Compound; Space group; Case; Functional; Remark; WF [eV]
MnPd10; C2/m; (001) surface, 11.8 Å film; GAM; doubtful; 4.62
NiAu3; P4/mmm; (110) surface, 4.1 Å film; r²SCAN; doubtful; 5.24
TiVCrMn; P4mm; (110) surface, 4.1 Å film; r²SCAN; doubtful: the cells may be in different spin or electronic states, so their differences needn't come from the stated change; 4.31
tetragonal V2Ir3Al(110) slab; #123; 5.9 Å slab; HSEsol+SOC; -; 5.00
Ba3AuAg3; -; (100) film, about 11 Å thick (on the ordered crystal's own axes); HISS+SOC; doubtful: this k-mesh is coarse for a metal; 2.51
Ti2Co7; -; film, in (001) orientation,, t ≈ 12 Å, outermost Co atoms replaced with Ir; GGA-PBEsol; -; 5.46
CaLaSi2; -; film, in (001) orientation,, around 13 Å in thickness, indices relative to the ordered structure's axes, outermost Si exchanged for Ga; HSE06; -; 4.14
tetragonal Zr2AgIn(110) slab; #123; 4.4 Å slab; GGA-PBEsol; -; 3.99
monoclinic Mn2Fe(001) slab; #15; 9.8 Å slab; GGA-PBEsol; -; 5.08
orthorhombic Sr2Cu3O5(100) slab; #65; 5.8 Å slab; BLYP; -; 3.46
Hf2Ga2Al; Fdd2; (100) surface, 11.6 Å film; BLYP; -; 3.42
MnFe2Ge; F-43m; (110) surface, 7.9 Å film; r²SCAN; doubtful; 4.45